First-principles data

Ru5Sr2B4 (Fmmm) was studied in DFT-r2SCAN, where its Sr 4d projected DOS at the Fermi level (states/eV per Sr atom) equals 0.22, its Ru 4d projected DOS at the Fermi level (states/eV per Ru atom) equals 0.90 and its B 2p projected DOS at the Fermi level (states/eV per B atom) equals 0.20.